Task: estimate the PET-MAD-S 1.6 (machine-learned potential) result for SrPb2Al3Ge3H3 [R3] (remark: doubtful: the cell and its end members may not have kept one structure).
Answer: energy of mixing from SrAlGeH and PbAlGeH in the P3m1 structure 5.563 meV/atom